First-principles data

WMo$_3$S$_8$ (Pmm2, No. 25), neutral Mo monovacancy (site 3 of 3), supercell of 24 atoms by PBE+D3(BJ) -> mean outward shift of the defect site's first shell of neighbours -0.016 Å, largest shift of a host atom 0.029 Å
LaAgHf2O6 (Pmn21), neutral Ag vacancy, 40-atom cell by PBE -> mean outward shift of the defect site's first shell of neighbours 0.076 Å, largest shift of a host atom 0.127 Å
InAlN$_2$ (P3m1, No. 156), neutral In monovacancy (site 1 of 3), supercell of 36 atoms by PBE -> mean outward shift of the defect site's first shell of neighbours 0.097 Å, largest shift of a host atom 0.129 Å
Sb$_6$SeTe$_8$ (Cm, No. 8), neutral antisite Se on the Te sublattice (site 4 of 5), supercell of 30 atoms by r2SCAN+D3(BJ) -> mean outward shift of the defect site's first shell of neighbours -0.038 Å, largest shift of a host atom 0.062 Å
HfTi$_2$NbN$_4$ (P3m1, No. 156), neutral antisite Hf on the Ti sublattice (site 2 of 2), supercell of 32 atoms by PBE -> mean outward shift of the defect site's first shell of neighbours 0.038 Å, largest shift of a host atom 0.040 Å
Hf$_2$ZrSe$_3$Te$_3$ (P3m1, No. 156), neutral Zr monovacancy, supercell of 36 atoms by PBE+D3(BJ) -> mean outward shift of the defect site's first shell of neighbours 0.061 Å, largest shift of a host atom 0.377 Å
Pb$_2$TiSnO$_6$ (Pmm2, No. 25), neutral O monovacancy (site 4 of 5), supercell of 30 atoms by PBE -> mean outward shift of the defect site's first shell of neighbours 0.006 Å, largest shift of a host atom 0.728 Å
LaMnSi (P4/nmm, No. 129), neutral Si monovacancy, supercell of 24 atoms by PBEsol -> mean outward shift of the defect site's first shell of neighbours -0.116 Å, largest shift of a host atom 0.116 Å
Pt3PdSi2 (Amm2), neutral Pd-on-Pt antisite (site 1 of 4), 36-atom cell by PBEsol -> mean outward shift of the defect site's first shell of neighbours -0.013 Å, largest shift of a host atom 0.041 Å
Ga$_5$P$_2$As$_2$Sb (Cm, No. 8), neutral antisite Sb on the As sublattice (site 1 of 2), supercell of 30 atoms by PBEsol -> mean outward shift of the defect site's first shell of neighbours 0.132 Å, largest shift of a host atom 0.184 Å
Rh$_5$PtB$_6$ (R32, No. 155), neutral Rh monovacancy (site 1 of 2), supercell of 24 atoms by PBEsol -> mean outward shift of the defect site's first shell of neighbours 0.044 Å, largest shift of a host atom 0.101 Å
Mg3PdCu8 (P-4m2), neutral Cu vacancy (12-fold site), 24-atom cell by PBEsol -> mean outward shift of the defect site's first shell of neighbours -0.022 Å, largest shift of a host atom 0.074 Å
fcc aluminium, neutral vacancy, supercell of 36 atoms by r²SCAN -> mean outward shift of the defect site's first shell of neighbours -0.048 Å, largest shift of a host atom 0.048 Å
LaPt$_2$Si (R$\bar{3}$m, No. 166), neutral La monovacancy, supercell of 32 atoms by PBEsol -> mean outward shift of the defect site's first shell of neighbours -0.003 Å, largest shift of a host atom 0.150 Å
W$_2$SSe$_3$ (P3m1, No. 156), neutral antisite Se on the S sublattice, supercell of 24 atoms by PBE+D3(BJ) -> mean outward shift of the defect site's first shell of neighbours 0.027 Å, largest shift of a host atom 0.027 Å
TiTaSi2 (P-6m2), neutral Si vacancy, 36-atom cell by r²SCAN -> mean outward shift of the defect site's first shell of neighbours -0.120 Å, largest shift of a host atom 1.444 Å
MoNbS$_4$ (P$\bar{6}$m2, No. 187), neutral Mo monovacancy, supercell of 24 atoms by PBE+D3(BJ) -> mean outward shift of the defect site's first shell of neighbours 0.041 Å, largest shift of a host atom 0.058 Å
InGa$_2$AlO$_6$ (R3, No. 146), neutral antisite Ga on the Al sublattice, supercell of 40 atoms by r²SCAN -> mean outward shift of the defect site's first shell of neighbours 0.056 Å, largest shift of a host atom 0.069 Å
Nb$_2$CN (R$\bar{3}$m, No. 166), neutral N monovacancy, supercell of 28 atoms by PBEsol -> mean outward shift of the defect site's first shell of neighbours 0.028 Å, largest shift of a host atom 0.068 Å
In4TeSeS2 (P3m1, No. 156), neutral In antisite on the Se site (InSe), 32-atom host supercell by PBE+D3(BJ) -> mean outward shift of the defect site's first shell of neighbours -0.059 Å, largest shift of a host atom 0.178 Å
ZrHf$_3$O$_8$ (Pmmm, No. 47), neutral O monovacancy (site 1 of 4), supercell of 24 atoms by PBEsol -> mean outward shift of the defect site's first shell of neighbours -0.008 Å, largest shift of a host atom 0.049 Å
Nb$_4$CoP (P4/mcc, No. 124), neutral Co monovacancy, supercell of 24 atoms by PBE -> mean outward shift of the defect site's first shell of neighbours -0.021 Å, largest shift of a host atom 0.068 Å
W2Mo2S5Se3 (P3m1), neutral Mo-on-W antisite (next to 3 S and 3 Se), 48-atom cell by r2SCAN+rVV10 -> mean outward shift of the defect site's first shell of neighbours 0.001 Å, largest shift of a host atom 0.008 Å
GaAlAs$_2$ (P1, No. 1), neutral As monovacancy (site 4 of 4), supercell of 32 atoms by r²SCAN -> mean outward shift of the defect site's first shell of neighbours -0.255 Å, largest shift of a host atom 0.434 Å